Calculated properties

Q: What does RPBE give for Co migration in bulk fcc Ir (remark: the same calculation in r2SCAN missed its lab check)?
A: The migration barrier of the pair of substitutional Co and a vacancy on Ir sites is 2.23 eV.